Computed values

DFT (PBE) gives a neutral Na monovacancy (VNa) (site 2 of 2) in PbAu₂Na₂Ge (Cm) (24-atom host supercell) a D(E) averaged from about 0.4 eV below to about 0.4 eV above E_F of 0.332 states/eV per atom. vdW-DF-cx predicts that TiScN₂ (P4/mmm) has a D(E) averaged from about 0.4 eV below to about 0.4 eV above E_F of 0.290 states/eV per atom. DFT (PBE) gives neutral H in an interstitial position (Hᵢ) in IrRu (P4/mmm) (32-atom host supercell) (remark: doubtful: the result may have an error that comes from the set-up or the analysis) a D(E) averaged from about 0.4 eV below to about 0.4 eV above E_F of 0.874 states/eV per atom. AM05 gives WHfN₂ (P-6m2) a D(E) averaged from about 0.4 eV below to about 0.4 eV above E_F of 0.388 states/eV per atom. DFT (PBE) predicts that Mo2Ag2Cu (I4mm) has a D(E) averaged from about 0.4 eV below to about 0.4 eV above E_F of 0.746 states/eV per atom. DFT-LDA gives orthorhombic nickel germanide a D(E) averaged from about 0.4 eV below to about 0.4 eV above E_F of 0.344 states/eV per atom. DFT-LDA predicts that TiIrSi (Pnma) has a D(E) averaged from about 0.4 eV below to about 0.4 eV above E_F of 0.645 states/eV per atom. PW91 predicts that a neutral C interstitial in TaC (P63mc) (32-atom cell) has a D(E) averaged from about 0.4 eV below to about 0.4 eV above E_F of 0.342 states/eV per atom. DFT (PBEsol) predicts that an ultrathin sheet of tantalum(IV) sulfide has a D(E) averaged from about 0.4 eV below to about 0.4 eV above E_F of 0.427 states/eV per atom. LAK gives alpha-aluminum (remark: doubtful) a D(E) averaged from about 0.4 eV below to about 0.4 eV above E_F of 0.339 states/eV per atom. DFT (PBE) predicts that PdPtSi₂ (Pmn2₁) has a D(E) averaged from about 0.4 eV below to about 0.4 eV above E_F of 0.275 states/eV per atom. DFT (PBE) predicts that Sc substituting for Ti (3-fold site) in Ti8C5 (R-3m) (1 in 16) (remark: doubtful: the average over energy may be far from the value at the Fermi level itself, and can even change the other way) has a D(E) averaged from about 0.4 eV below to about 0.4 eV above E_F of 0.535 states/eV per atom.